Simulation summary

r²SCAN+rVV10 predicts that InScSe3 (P2/c, #13) has a calculated band gap of 0.4 eV.
r²SCAN predicts that Cr4TaTi (F-43m, #216) has a volume of 13 Å³/atom.
r²SCAN predicts that BiIn5Se (P-1, #2) has a density of 7.29 g/cm³, an energy above competing phases of 50 meV/atom, a cohesive energy of 2.57 eV/atom and a states at Fermi level of 0.37 per eV per atom.
HSE predicts that BBeW (P63/mmc, #194) has a bulk modulus in HSE06 of 296 GPa, a shear modulus in HSE06 of 240 GPa and a Young's modulus in HSE06 of 567 GPa.
r²SCAN predicts that GaSrTe4Y (P-31m, #162) has a calculated least direct gap of 1.25 eV.
r²SCAN gives P2Sr2Ta (Cm, #8) an energy of formation of -1.0 eV/atom.
r²SCAN+rVV10 gives Au3RhSb2 (P21/c, #14) an energy of formation of -0.2 eV/atom.
r²SCAN predicts that Ag4BaO3 (I-4, #82) has an energy of formation of -0.8 eV/atom.
r²SCAN+rVV10 predicts that FO4Sn2V (P21/c, #14) has an energy of formation of -2.2 eV/atom.
r²SCAN gives Ge2MnPd (P2/m, #10) a density of 7.81 g/cm³, an energy above competing phases of 115 meV/atom, a cohesive energy of 3.96 eV/atom and a states at Fermi level of 0.36 per eV per atom.
r²SCAN predicts that CoFeP (Pnma, #62) has a largest atomic moment of 2.15 μB, a magnetisation of 0.78 T, a size of the spin polarisation at Fermi level of 42 % and a lead of parallel spins over the best other order of 33 meV per magnetic atom.
r²SCAN+rVV10 gives LaTaON2 (I212121) a volume of 13 Å³/atom.